DFT results

Compound  Symmetry  Case  Method  Remark  Result
beta-silicon nitride  -  magnesium atom occupying a silicon lattice site, charge -1, spin 1/2, about Cs symmetry, nucleus: Si with 4 N at 1.64 to 1.77 Å, 3.52 Å from the atom with the most spin, mean of 2 alike  r²SCAN on HSE06 geometries  -  net spin on the atom (in its Voronoi cell) 0.000 electrons
cubic diamond (carbon)  -  iridium substitutional, 1E20 defects/cc, defect charge +1, free-carrier scattering off  r²SCAN + T-matrix and Boltzmann transport  this method missed its lab check on dopants that give free carriers  mean phonon-defect scattering rate from the force-constant change alone (4 THz) 0.11 ns⁻¹; mean phonon-defect scattering rate from the force-constant change alone (6 THz) 0.58 ns⁻¹; mean phonon-defect scattering rate from the force-constant change alone (8 THz) 2.0 ns⁻¹; mean phonon-defect scattering rate from the force-constant change alone (12 THz) 18 ns⁻¹; mean phonon-defect scattering rate from the force-constant change alone (16 THz) 170 ns⁻¹; mean phonon-defect scattering rate from the force-constant change alone (24 THz) 93 ns⁻¹
amorphous In-Ga-Zn oxide (In:Ga:Zn = 3:1:2)  -  O atom (bonded to 2 In and 1 Ga; 3.02 Å from the defect) at interstitial H (charge -1; as a hydroxyl; nearest metals Zn at 2.3 Å, In at 2.4 Å, In at 2.7 Å, In at 2.8 Å and In at 3.0 Å)  r2SCAN meta-GGA  not checked against measurements; a learned potential made the glass; metals trap two of the electrons, and in HSE06 such forms are almost never as stable as charge +1; includes a lasting rearrangement of the glass; without the cell's charged background, about 0.2 eV higher per unit of positive charge; with the core hole its sign may differ  initial-state O 1s binding-energy shift (relative to its element's mean in the defect-free film) -0.11 eV; initial-state O 1s binding-energy shift (relative to the same atom without the defect) 0.07 eV
gas-phase reaction SiBr3Cl → SiBr2Cl + Br  -  -  a collision-limit estimate on r²SCAN-D4//PBE0-D3(BJ) with Lindemann falloff  not checked against measurements  log10 of an upper bound on the rate constant in s⁻¹ (300 °C, in 100 Pa of N2) -16.3
orthorhombic antipolar ZrO2 (space group No. 61, Pbca) containing germanium on 18.8% of its cation sites  -  fully relaxed, single Zr26Ge6O64 SQS  r2SCAN meta-GGA  not checked against measurements  shortest edge of the pseudocubic cell 5.024 Å; middle edge of the pseudocubic cell 5.094 Å; longest edge of the pseudocubic cell 5.185 Å
low-density non-crystalline InGaZnO4 (mass density 5.24 g/cm³)  -  O atom (neighbours Zn at 1.97 Å (which has 4 O), Zn at 1.98 Å (4 O), In at 2.16 Å (6 O), In at 2.18 Å (5 O); 3.59 Å from the defect) at an O vacancy (charge +1; the missing O was bonded to 2 In and 1 Zn; nearest metals In at 2.0 Å, In at 2.0 Å, Zn at 2.2 Å, Zn at 3.1 Å and Ga at 3.1 Å)  LAK on r²SCAN geometries  not checked against measurements; a learned potential made the glass; this form is never the stable one in HSE06  isotropic ¹⁷O hyperfine coupling -51.8 MHz; principal ¹⁷O hyperfine value (smallest in size) -44.2 MHz; principal ¹⁷O hyperfine value (middle in size) -44.3 MHz; principal ¹⁷O hyperfine value (largest in size) -66.9 MHz
gas-phase reaction Ru(OAc)3 → Ru(OAc)2 + OAc  -  -  PBE0-D3(BJ)  -  Ru-O distance to the leaving ligand in the reactant 2.062 Å; total Wiberg-Mayer bond order to the leaving ligand 0.86; Bader charge on the leaving ligand in the reactant -0.53 e; electronic dissociation energy to unrelaxed fragments 443 kJ/mol
the gas-phase reaction SiMe3(CH2Ph) → SiMe3 + CH2Ph  -  -  a collision-limit estimate on CCSD(T)//PBE0-D3(BJ)  not checked against measurements  log10 of an upper bound on the high-pressure rate constant in s⁻¹ (200 °C) -17.4; log10 of an upper bound on the high-pressure rate constant in s⁻¹ (300 °C) -10.9; log10 of an upper bound on the high-pressure rate constant in s⁻¹ (400 °C) -6.4
clean (0001) surface of cobalt  -  reaction [C2H3O2]* + Ru(EtCp)2 → EtCp* + [C2H3O2]Ru(EtCp)* (Ru(EtCp)2 = bis(ethylcyclopentadienyl)ruthenium) at a full inhibitor layer of acetic acid (bound by AcOH → C2H3O2* + ½ H2; 6.8 per nm²), 10 Pa gas pressure, 1.47 nm² cell  transition-state theory on rev-vdW-DF2//r²SCAN+rVV10  not checked against measurements; a surface atom is drawn up, over an unknown barrier; from a constrained structure, not a true saddle; with estimated vibrations  log10 of the rate constant of the reaction from the adsorbed state in s⁻¹ (250 °C) -48.4
clean TiN (100) facet  -  reaction Mo(cht)(CO)3 → Mo(cht)(CO)2* + CO* (Mo(cht)(CO)3 = tricarbonyl(cycloheptatriene)molybdenum), A = 1.16 nm² per cell  r²SCAN+rVV10  not checked against measurements  reaction energy (from the separated reactants to the adsorbed products, with the surface annealed) -2.63 eV
YAl3N4  Cm  Cl on N's site, an ordered alloy, on the 2a site with 4 Al neighbours at a mean 2.02 Å  HSE06 hybrid DFT  this charge state isn't settled  distance from the Cl atom to its nearest neighbour, Al (charge +2) 2.41 Å; displacement of the Cl atom from the lattice site (charge +2) 0.03 Å
sphalerite-type Al0.67Sc0.33N with La occupying 2.08% of the cation sublattice  -  fully relaxed, single Al31Sc16LaN48 SQS  r²SCAN+rVV10  -  mean Bader charge of Al 2.48 e; mean Bader charge of Sc 1.86 e; mean Bader charge of La 1.75 e; mean Bader charge of N -2.26 e
N on O's site in amorphous In-Ga-Zn oxide (In:Ga:Zn = 2:1:2)  -  at an O site originally bonded to Zn at 1.97 Å, In at 2.04 Å, In at 2.09 Å, Fermi level at the conduction band minimum, against ½N2 and ½O2  DD-PBE0  a learned potential made the glass; not checked against measurements, and a related check on crystals missed; one site in one model  formation energy (charge +1) 5.81 eV; formation energy (charge -1) 4.21 eV
hydroxylated α-cristobalite SiO2(101) (single silanols, 4.9 OH/nm²)  -  Si atom (in C3H7Cl2Si; bonded to C and 2 Cl, and to O of the surface) of the adsorbed product of the step O-H* + Si(nPr)Cl3 → O-Si(nPr)Cl2* + HCl, adsorbed at an areal density of 0.61/nm²  r²SCAN ΔSCF on r²SCAN+rVV10 geometries  its lab check passed, but had no case like this; the product may have lower forms  core-level Si 2p3/2 binding energy (from the vacuum level of the adsorbate-free surface, calibrated to one measured line) 108.50 eV; core-level Si 2p3/2 binding-energy shift (relative to the substrate's own line) -0.15 eV; initial-state part of the Si 2p3/2 shift (relative to the substrate's own line) 0.28 eV; final-state (screening) part of the Si 2p3/2 shift (relative to the substrate's own line) -0.43 eV
ZrCl4 adsorbed on Si-terminated ZrSi2(021) (axes c < a < b)  -  -  rev-vdW-DF2  -  shortest bond from adsorbate Zr to surface Si 2.80 Å; shortest bond from adsorbate Zr to surface Zr 3.64 Å; shortest bond from adsorbate Cl to surface Zr 2.66 Å; longest Zr-Cl bond length within the adsorbate 2.53 Å
Si(100)-(2×1):H,OH with one of each on every dimer and all OH along the same edge of the row  -  C atom (in C5H8O2; bonded to 2 C and O) of reacted acetylacetone (enol) (inserted into a surface Si-Si bond), adsorbed at an areal density of 0.85/nm²  r²SCAN ΔSCF on r²SCAN+rVV10 geometries  other products may be lower  core-level C 1s binding energy (from the vacuum level of the adsorbate-free surface, calibrated to one measured line) 290.64 eV
WS2 (3 layers, stacking AbA/CaC/AbA)  -  stacking read from the bottom up, capitals denote anions, electrostatically doped in a symmetric double-gate geometry, carrier temperature 300 K, ions clamped  rev-vdW-DF2  not checked against measurements  share of the carriers on layer 1 from the bottom with 0.3×10¹³ holes per cm² 0.23; share of the carriers on layer 2 from the bottom with 0.3×10¹³ holes per cm² 0.55; share of the carriers on layer 3 from the bottom with 0.3×10¹³ holes per cm² 0.23; share of the carriers on layer 1 from the bottom with 0.3×10¹³ electrons per cm² 0.23; share of the carriers on layer 2 from the bottom with 0.3×10¹³ electrons per cm² 0.54; share of the carriers on layer 3 from the bottom with 0.3×10¹³ electrons per cm² 0.23
initially clean amorphous HfO2 with 10.0 O atoms per nm² replaced by S  -  reaction O(surface) + H2S(g) → S(surface) + H2O(g), surface area of 1.20 nm² per cell  r²SCAN+rVV10  not checked against measurements; a rebuilt layer, which a real surface needn't reach; one patch of a glass that a learned potential made; the slab may be too thin  mean reaction energy (from zero up to this coverage) 0.53 eV; mean reaction energy (from 7.5 per nm² up to this coverage) 0.97 eV
a-Al2O3/a-SiO2 stack  -  Al atom (bonded to 4 O at 1.73 to 1.78 Å; 4.8 Å from the defect's centre; 0.9 Å into the amorphous Al2O3 from the interface) at interstitial H (charge -1; 0.5 Å into the amorphous Al2O3 from the interface) in a stack  PBEsol ΔSCF on HSE06 geometries  atoms' shifts narrowly missed their lab check; one small model of the interface; includes a wider rearrangement of the stack; the frozen core made Al's shifts 12% off in test molecules  final-state (screening) part of the Al 2p shift (relative to the same atom without the defect) -0.01 eV
one N atom replacing one O atom in amorphous In-Zn oxide (In:Zn atomic ratio 1:2)  -  averaged over sites  HSE06 hybrid DFT  a learned potential made the glass; not checked against measurements, and a related check on crystals missed; a single hole may be bound too weakly  transition level below conduction band (+1/0) 0.38 eV; transition level below conduction band (0/-1) 0.61 eV; transition level above valence band (+1/0) 1.69 eV; transition level above valence band (0/-1) 1.45 eV
BH3* → BH2* + H* on Ru(0001) precovered with 11.8 F/nm²  -  in-plane cell area 1.02 nm²  harmonic transition-state theory on r²SCAN+rVV10//rev-vdW-DF2  the same calculation in rev-vdW-DF2 missed its lab check on clean surfaces' barriers; the barrier may be too high, as the path starts above the reactants' lowest state  log10 of the forward rate constant in s⁻¹ (200 °C) 4.8; log10 of the forward rate constant in s⁻¹ (300 °C) 6.4; log10 of the forward rate constant in s⁻¹ (400 °C) 7.5; log10 of the backward rate constant in s⁻¹ (300 °C, per site at unit coverages) 10.7
4H-SiC(0001), with one H on each top Si atom, after adsorbing 6.1 HF per nm²  -  surface area of 0.98 nm² per cell  r²SCAN+rVV10  a rebuilt layer, which a real surface needn't reach; on the hexagonally stacked one of this polytype's two terraces  number of broken back bonds in the cell 6
clean (110) surface of tungsten  -  MoOCl4 adsorbed on a full inhibitor layer of acetic acid (bound by AcOH → C2H3O2* + ½ H2; 7.4 per nm²), less one molecule per cell,, A = 1.48 nm² per cell  transition-state theory on optB88-vdW//r²SCAN+rVV10  not checked against measurements; each molecule is taken to wait as the bound ion; the adsorbed precursor is ionized, so this holds only at about one per cell; with estimated vibrations  Arrhenius activation energy of molecular desorption (400 °C) 2.14 eV; log10 of the rate constant of molecular desorption in s⁻¹ (250 °C) -4.1; log10 of the rate constant of molecular desorption in s⁻¹ (400 °C) 0.6; log10 of the rate constant of molecular desorption in s⁻¹ (550 °C) 3.5
methylated silica glass (SiCOH) with three Si atoms per methyl group (simulation cell Si30C10O55H30)  -  one HCl molecule, one amorphous cell, at the diffusion path's bottleneck, nearest atom 1.02 Å from its center in the gas-free matrix, minimum penetrant–matrix distance H–O 1.89 Å  r²SCAN+rVV10  the glass is a bond-switching model  length of the hop over the barrier 4.8 Å; largest net move of an atom of the glass in the hop over the barrier 2.5 Å; barrier of that single hop from its shallower side (at coarser settings) 0.17 eV; barrier of that single hop from its deeper side (at coarser settings) 0.76 eV